Crystal	Case	Functional	Remark	Result
the reaction CH3C(C)C(C)CH2* → CH3C(C)C(C)CH* + H* on Ru(10-11)	-	r²SCAN+rVV10//rev-vdW-DF2	the same calculation in rev-vdW-DF2 missed its lab check	reaction barrier measured from the adsorbed reactant 0.69 eV
the reaction SiH2Cl* → SiH2* + Cl* on Ru/Si-terminated CsCl-type RuSi(110)	-	rev-vdW-DF2	this method missed its lab check	reaction barrier measured from the adsorbed reactant 0.78 eV
decomposition of adsorbed SiCl2N(C(CH3)(NCH(CH3)2))(CH(CH3)2) to adsorbed N,N'-diisopropylacetamidinate and adsorbed SiCl2 on the Ni termination of δ-Ni2Si(100) (indexed with b < a < c)	iPr-amd: N,N'-diisopropylacetamidinate	r²SCAN+rVV10//rev-vdW-DF2	the same calculation in rev-vdW-DF2 missed its lab check	reaction barrier measured from the adsorbed reactant 0.49 eV
elementary step SiCl3OCH(CH2N(CH3)2)(CH3)* → SiCl3* + dmap* over Si-terminated NiSi2(111)	dmap: 1-dimethylamino-2-propoxide	optB88-vdW//rev-vdW-DF2	the same calculation in rev-vdW-DF2 missed its lab check; a lower path, on which other bonds change too, may exist; only an estimate, as no saddle converged	reaction barrier measured from the adsorbed reactant 1.47 eV; apparent activation energy relative to the gas-phase reactant 0.20 eV
reaction Rh(cyclo[CH2CHCHCHCHCH])(MeCp)* → Rh(MeCp)* + cyclo[CH2CHCHCHCHCH]* on Rh(111)	-	r²SCAN+rVV10//rev-vdW-DF2	the same calculation in rev-vdW-DF2 missed its lab check; the barrier may be too low, as DFT didn't follow the whole path; the barrier may be far too high, as the path may not begin at the reactant's lowest pose; the slab's lower magnetic state isn't used	reaction barrier measured from the adsorbed reactant 0.67 eV
the reaction CH3OH* → CH3* + OH* on Mo(321)	-	r²SCAN+rVV10//rev-vdW-DF2	the same calculation in rev-vdW-DF2 missed its lab check	reaction barrier measured from the adsorbed reactant 0.77 eV; apparent activation energy relative to the gas-phase reactant -0.43 eV
C2* decomposition to 2 C* over nickel (111)	-	rev-vdW-DF2	this method missed its lab check	reaction barrier measured from the adsorbed reactant 1.46 eV
AlHI(a) → AlH(a) + I(a) on the Al-terminated (110) face of Al3Ta	-	rev-vdW-DF2	this method missed its lab check	reaction barrier measured from the adsorbed reactant 0.38 eV
CH3CHCH(ads) → CH2CHCH(ads) + H(ads) on hexagonal MoSi2(10-11) (Si termination)	-	rev-vdW-DF2	this method missed its lab check	reaction barrier measured from the adsorbed reactant 1.22 eV
*WOBr2 → *WBr2 + *O over W(110)	-	rev-vdW-DF2	this method missed its lab check	reaction barrier measured from the adsorbed reactant 0.32 eV
CHCCH(ads) → CHC(ads) + CH(ads) on IrSi(011) with Si termination, axes b < a < c	-	RPBE//rev-vdW-DF2	-	reaction barrier measured from the adsorbed reactant 1.92 eV
fragmentation of adsorbed SiH3SiH2SiH2 into SiH2SiH2 and SiH3 adspecies on Si-terminated TiSi2(111), Strukturbericht C54	-	r²SCAN+rVV10//rev-vdW-DF2	the same calculation in rev-vdW-DF2 missed its lab check	reaction barrier measured from the adsorbed reactant 0.42 eV
the reaction H2* → 2 H* on Ir(111) precovered with 1.9 CH2CHCH2 per nm²	1.03 nm² cell	rev-vdW-DF2	this method missed its lab check on clean surfaces' barriers; the saddle is mainly another motion than the bond's breaking	reaction barrier measured from the adsorbed reactant 0.14 eV; reverse activation barrier from the separately adsorbed products 0.95 eV; apparent activation energy relative to the gas-phase reactant 0.06 eV
the reaction Zn(C2H5)(dmap)* → Zn(C2H5)* + dmap* on Cu(111)	dmap: 1-dimethylamino-2-propoxide	r²SCAN+rVV10//rev-vdW-DF2	the same calculation in rev-vdW-DF2 missed its lab check; DFT didn't follow the whole path	reaction barrier measured from the adsorbed reactant 0.19 eV; apparent activation energy relative to the gas-phase reactant -1.79 eV
hydrogen transfer from adsorbed CH3NCH2 to the N-terminated ε-TaN(10-11) surface to form adsorbed CH3NCH	-	r²SCAN+rVV10//rev-vdW-DF2	the same calculation in rev-vdW-DF2 missed its lab check	reaction barrier measured from the adsorbed reactant 0.53 eV; apparent activation energy relative to the gas-phase reactant -3.05 eV
reaction Rh(CH3CH(CH2)CH3)Cl2* → Rh(CH3C(CH2)CH3)Cl2* + H* on Al/Rh-terminated RhAl(110)	-	RPBE//rev-vdW-DF2	the saddle is mainly another motion than the bond's breaking; further bonds break past the saddle	reaction barrier measured from the adsorbed reactant 0.38 eV
the reaction Ti(C2H4)I3* → TiI3* + C2H4* on Al-terminated Al3Ti(110)	-	r²SCAN+rVV10//rev-vdW-DF2	the same calculation in rev-vdW-DF2 missed its lab check; may include the slab's own magnetism; the program warned about an electronic state	reaction barrier measured from the adsorbed reactant 0.41 eV
the reaction CoH* → Co* + H* on Al/Co-terminated CoAl(110)	-	RPBE//rev-vdW-DF2	may include the slab's own magnetism	reaction barrier measured from the adsorbed reactant 0.01 eV
CH3CH(CH3)NC(CH3)NC(CH2)CH3(a) → CH3CH(CH3)NC(CH3)NC(CH)CH3(a) + H(a) on CoSi(100)-Co/Si	-	rev-vdW-DF2	this method missed its lab check	reaction barrier measured from the adsorbed reactant 1.28 eV
formation of cyclo[CH2CH2CH2CHCH]* and H* from cyclo[CH2CH2CH2CH2CH]* on the Al3Sc(111) facet with Al/Sc termination	-	r²SCAN+rVV10//rev-vdW-DF2	the same calculation in rev-vdW-DF2 missed its lab check	reaction barrier measured from the adsorbed reactant 0.72 eV
surface decomposition of CH3CCHCCH2* to CH2CCHCCH2* + H* on the Al termination of θ-CuAl2(001)	-	r²SCAN+rVV10//rev-vdW-DF2	the same calculation in rev-vdW-DF2 missed its lab check	reaction barrier measured from the adsorbed reactant 1.08 eV
the reaction CCN* → CN* + C* on Si-terminated NbSi2(10-12)	-	rev-vdW-DF2	this method missed its lab check; the surface itself rearranges	reaction barrier measured from the adsorbed reactant 1.45 eV
the reaction Ti(CH3CH(CH3)OH)(CH3CH(CH3)O)2(NH2)* → Ti(CH3CH(CH3)O)2(NH2)* + CH3CH(CH3)OH* on N/Ti-terminated TiN(100)	-	optB88-vdW//rev-vdW-DF2	the same calculation in rev-vdW-DF2 missed its lab check	reaction barrier measured from the adsorbed reactant 0.55 eV
dissociation of CHC* into CH* and C* on Mo/N-terminated β-Mo2N(001)	-	rev-vdW-DF2	this method missed its lab check; the saddle has no imaginary mode on a rigid slab; a much lower path may exist	reaction barrier measured from the adsorbed reactant 1.61 eV